Simulation summary

| compound | space group | functional | shear modulus of elasticity [GPa] | Young's modulus of elasticity [GPa] |
|---|---|---|---|---|
| YAl3C3 | P63/mmc, #194 | DFT (r2SCAN) | 146 | 340 |